* B2 ScRu [Pm-3m], (110) surface, film 13.6 angstroms in thickness: SevenNet-l3i5 (machine-learned potential) surface energy per unit area 1.53 J/m2
* ordered Cd0.2Zn0.8Se [I-4m2], (100) surface, film 8.1 angstroms in thickness: Stillinger-Weber (force field) surface energy per unit area 0.90 J/m2
* ZrTa intermetallic [Cmmm], (010) surface, film 11.9 angstroms in thickness: r2SCAN+D3(BJ)-ATM+SOC surface energy per unit area 1.90 J/m2
* SnGe2Se3 [P3m1], (11-20) surface, film 6.0 angstroms in thickness: AM05 (remark: doubtful: it includes the strain energy of another functional's geometry) surface energy per unit area 0.39 J/m2